Simulation summary

α-alumina, Ca–H defect pair ($\mathrm{Ca_{Al}}$–$\mathrm{H_{i}}$), charge +2, C1 symmetry, local vibrational mode: the 2nd highest of 2, a bend or wag of H across its bond to O; r2SCAN; vibrational frequency in the harmonic approximation: 1244 cm-1; harmonic vibrational frequency of the deuterated defect (H → D): 918 cm-1
PdZr (Cmcm), r2SCAN-optimized geometry with lattice parameters a < c < b; PBEsol (remark: the lattice has imaginary phonons at 295 K in one or more functionals); Fermi velocity averaged over the Fermi surface: 4.02 ×10⁵ m/s
one additional Mg atom in an sp²-bonded amorphous BN network, Fermi level at the middle of the band gap; r2SCAN (remark: not checked against measurements; the glass is a bond-switching model; no lower charge was tried); minimum-energy charge state q: 0.00 e
CH$_{3}$C(CH$_{2}$)(CH$_{3}$)N adsorbed on the Si-terminated (112) surface of tetragonal MoSi$_{2}$; rev-vdW-DF2 (remark: the surface itself rearranges); q$_{Bader}$(ads): -1.97 e; ΔΦ (after minus before adsorption) at one adsorbate per 1.24 nm²: -0.56 eV; harmonic ν$_{max}$ of the adsorbate: 3013 cm-1
a-Si$_{3}$N$_{4}$ surface bearing 4.3 NH$_{2}$ groups and 4.3 NH groups per nm², reaction N-H* + Ru(C6H6)(chd) → N-Ru(C6H6)(chd·H)* (Ru(C6H6)(chd) = (benzene)(1,3-cyclohexadiene)ruthenium), surface cell area 1.16 nm²; HSE06-D3(BJ)//r²SCAN+rVV10 (remark: not checked against measurements; its edge-sharing tetrahedra may be unusually reactive; one patch of a glass that a learned potential made; other bonds change too; the slab has a lower form); reaction energy before product desorption, relative to the separated reactants: -0.07 eV
a free-standing (111) film of 3 cation layers cut from cubic P-43m ZrO2, bare, held to its symmetry; r²SCAN on r²SCAN+rVV10 geometries (remark: not checked against measurements); E$_{rel}$ of the parent crystal (reference: bulk monoclinic P21/c): 112.2 meV per cation
an O vacancy with added H near the interface of amorphous HfO2 on monolayer WSe2, 2.0 Å into the amorphous HfO2 from interface 1; HSE06+D3(BJ) (remark: one site in one model; the passivant doesn't stay bonded at the defect; a nearby site is lower; a lower state of another sort isn't counted; includes a wider rearrangement of the stack; an unsure charge correction; this method missed its lab check); CTL (+3/+1) referenced to the VBM of single-layer WSe$_{2}$: 0.88 eV
bare NiSi (010) substrate (Pnma axes, b < a, c), surface Si atom (bonded to 4 Ni and Si, and to Sn of the adsorbate; level with the adsorbate-free surface's top heavy atom) beside intact adsorbed SnCl4, 0.89 nm⁻² coverage; RPBE ΔSCF on r²SCAN+rVV10 geometries (remark: its lab check passed, but had no case like this; the thin slab distorts; the surface is metastable, as it has a lower form; partly dissociated, with a bond stretched by over 18%; at best metastable, as a reacted form is lower); binding energy of the Si 2p3/2 photoemission line (zero at the Fermi level, calibrated using one measured line): 99.51 eV; Si 2p3/2 BE shift from the substrate signal: -0.16 eV
gas-phase dissociative ionization e⁻ + Al(NMe2)3 → Al(NMe2)2 + NMe2⁺ + 2 e⁻; r²SCAN-D4//ωB97X-D3(BJ) (remark: not checked against measurements; a ground state's spin is unsure; the ion is taken intact, though it has a lower isomer); thermodynamic threshold (T = 0 K): 12.24 eV
MgO with the sodium chloride structure, (111)-oriented film under -2% biaxial strain, space group R$\bar{3}$m, pseudocubic setting with a ≤ b ≤ c; r²SCAN+rVV10 (remark: not checked against measurements); a: 4.141 Å; b lattice parameter: 4.141 Å; cell length c: 4.141 Å; cell volume per formula unit: 17.74 Å3; maximum deviation of the cell angles from 90°: 1.0 °
thermal ALD recipe for IrSi (pulse order: Ir(CH$_{2}$CHCH$_{2}$)(CO)$_{3}$, SiH$_{3}$CH$_{3}$) on IrSi(011) with Si surface termination (b < a < c cell), doses: 10 Pa for 2 s then 100 Pa for 10 s, with 5 s purges; a mean-field microkinetic model on rev-vdW-DF2 (worse than guessing on published processes) (remark: this model missed its lab check; growth from the precursor alone may be false; the model has no sink for the precursor's carbon, so any that stays limits growth; unlimited, CVD-like growth from an endless supply of gas, off the film's composition, with solid C favoured); net Ir GPC at 300 °C: 9.1 atoms/nm²; net Si GPC at 300 °C: 15 atoms/nm²; net Ir GPC at 400 °C: 600 atoms/nm²; net Si GPC at 400 °C: 1000 atoms/nm²
aluminum antimonide (F$\bar{4}$3m), B interstitial ($\mathrm{B_{i}}$), chemical potentials referenced to the elemental phases; HSE06 (remark: a lower state may be missing; not checked against measurements); defect formation energy of the -1 charge state for E$_{F}$ at the valence band edge: 5.33 eV
adsorbed SiICH$_{2}$CHCH$_{2}$ on Si-terminated CoSi$_{2}$(111); optB88-vdW//rev-vdW-DF2 (remark: the same calculation in rev-vdW-DF2 missed its lab check); formation energy ΔE$_{f}$ with respect to gaseous CH$_{4}$, SiH$_{4}$, HI and H$_{2}$: 0.97 eV
a-SiN:H ([H] = 20 at.%, cell composition Si$_{44}$N$_{62}$H$_{26}$), one Ne atom, saddle point at one simulation cell's bottleneck, Si9N9 ring, centered 1.67 Å from the closest atom of the pristine glass, closest contact Ne···H = 2.04 Å; r²SCAN+rVV10 (remark: the glass is a bond-switching model); guest harm. vib. freq. (highest, glass fixed): 290 cm-1; harmonic vibrational frequency of the guest's 2nd highest mode with the glass atoms frozen: 160 cm-1
rutile cell of 8 TiO$_{2}$ formula units with 2 Ti replaced with La and 1 O atom removed, single-domain (001) film at 0 K, biaxial strain of +2%, lowest-energy atomic arrangement found, space group P1, ideal rutile basis with a ≤ b, constant-strain values; LDA (remark: the same calculation in r2SCAN+rVV10 missed its lab check; the rutile cell is partly reconstructed; undoped rutile TiO2 comes out much too soft); large-signal out-of-plane permittivity over ±1 MV/cm: 30.5; out-of-plane induced polarization at 1 MV/cm (stiffer sense): 2.58 μC cm⁻²; out-of-plane energy storage density at 1 MV/cm (stiffer polarity): 1.28 J/cm³
methylated amorphous SiO2 (a model of SiOCH), with 2.8 Si-CH3 and 1.4 OH per nm², tetrakis(dimethylamido)hafnium adsorbed on a full inhibitor layer of (dimethylamino)trimethylsilane (bound by SiMe3(NMe2) + H* → SiC3H9* + C2H7N; 0.7 per nm²), 1.45 nm² cell; optB88-vdW//r²SCAN+rVV10 (remark: not checked against measurements; one patch of a glass that a learned potential made; the slab may have a lower form); ΔE$_{ads}$ for the molecularly adsorbed state (negative = stable): -1.16 eV
the reaction MoO(OH)Cl2* → MoO2Cl2* + H* on Mo(321); RPBE//rev-vdW-DF2 (remark: this method puts whole depositions too far uphill); surface reaction energy ΔE, each adsorbate in its own cell: -0.79 eV
H2O/2OH defect from one additional water molecule in amorphous In-Ga-Zn-O (cation composition 10:1:1), at a site beside a void where it rests at charge 0 as two hydroxyls, with O bonded to In at 2.15 Å, In at 2.17 Å, and O bonded to In at 2.22 Å, In at 2.23 Å, In at 2.25 Å; HSE06 (remark: a learned potential made the glass; not checked against measurements, and a related check on crystals missed; one site in one model); E(2 OH) − E(intact molecule): -1.26 eV
gas-phase reaction PtMe2(cod) → PtMe(cod) + Me, cod: 1,5-cyclooctadiene; a collision-limit estimate on CCSD(T)//PBE0-D3(BJ) (remark: not checked against measurements); upper bound on log10(k∞/s⁻¹) at 200 °C: -13.9; upper bound on log10(k∞/s⁻¹) at 300 °C: -8.1; upper bound on log10(k∞/s⁻¹) at 400 °C: -4.1
CH$_{3}$N(C)CHC* dissociation into CH$_{3}$NC* and CHC* on Ni(111); r²SCAN+rVV10//rev-vdW-DF2 (remark: not checked against measurements); surface reaction energy ΔE, each adsorbate in its own cell: -0.07 eV
single Mo-for-Ni substitution 3.8 Å under the terminating Si plane of NiSi$_{2}$(111); BEEF-vdW on rescaled rev-vdW-DF2 geometries (remark: the same calculation in rev-vdW-DF2 missed its lab check on pure metals); reaction energy for substituting Mo for Ni, consuming solid Mo and forming ferromagnetic solid Ni: 1.78 eV
reaction SiHCH$_{3}$* → CH$_{3}$* + SiH* on Ni-terminated δ-Ni$_{2}$Si(100) (axes b < a < c); RPBE//rev-vdW-DF2 (remark: not checked against measurements); surface reaction energy ΔE, each adsorbate in its own cell: 0.51 eV
Si(100)-(2×1):H,NH$_{2}$ with one of each on every dimer and all NH$_{2}$ along the same edge of the row, Si atom (bonded to 2 H and 2 Cl, and to N of the surface) of intact adsorbed SiH2Cl2, 0.85 nm⁻² coverage; PBEsol ΔSCF on r²SCAN+rVV10 geometries (remark: not checked against measurements; at best metastable, as a reacted form is lower); Si 2p3/2 XPS chemical shift vs. Si bonded to 2 H and 2 Cl in SiH$_{2}$Cl$_{2}$ vapor: -2.91 eV
Zn(C$_{2}$H$_{5}$)Cl* dissociation into ZnCl* and C$_{2}$H$_{5}$* on Rh(111); r²SCAN+rVV10//rev-vdW-DF2 (remark: the same calculation in rev-vdW-DF2 missed its lab check; only an estimate, as no saddle converged; the slab's lower magnetic state isn't used; a reactant or product has no intact minimum); energy of the activated complex relative to the reactant in the gas phase: -1.91 eV